First-principles data

[optB88-vdW] TaNbMo8 [#2] (remark: doubtful: it includes the strain energy of another functional's geometry): formation energy = -0.09 eV/atom
[r²SCAN+rVV10] HfSeTe [#156], at 4.5 gigapascals: volume = 25.2 Å³/atom